When BiInTe [Pnma] (wavelength: 589) is calculated with HSE06 with independent particles, at long wavelengths, the n(0) (HSE06, IPA) is 3.71 and the zero-frequency IPA birefringence from the HSE06 band structure is 0.359.